Calculated properties

crystal	symmetry	method	result
BaThPt2	Pmmn, No. 59	DFT (r2SCAN)	net moment 0.00 μB per atom
LiPbF3(110) slab	Pm-3m, No. 221	DFT (r2SCAN)	surface energy 0.44 J/m²
AuBe5-type GdCu5	-	DFT (r2SCAN)	energy of formation -0.14 eV per atom
Tl2Hg3Cl12	P2/m, No. 10	HSE06+D3	net moment 0.00 μB per atom
LaRuGe	P4/nmm, No. 129	DFT (r2SCAN)	energy of formation -0.74 eV per atom
AcGaSi(10-11) slab	P-6m2, No. 187	DFT (r2SCAN)	surface energy 0.81 J/m²
CsScW2O8	P-3m1, No. 164	DFT (r2SCAN)	calculated band gap 4.64 eV
AlGaAs2 on GaAs (ε = −0.5%) with cation-first stacking	-	DFT (PBEsol)	size of the barrier's strain 0.632 %
LaNi2Sn2	P4/nmm, No. 129	DFT (r2SCAN)	density 8.07 g/cm³; energy above competing phases -14 meV/atom; cohesive energy 4.50 eV/atom; states at Fermi level 0.65 per eV per atom
AcPt2Si2(201) slab	P4/nmm, No. 129	DFT (r2SCAN)	work function 4.03 eV
Cs2Pt2Ge	Immm, No. 71	DFT (PBE)	calculated band gap 0.00 eV
RbTlO2	P63/mmc, No. 194	r²SCAN+rVV10	net moment 0.00 μB per atom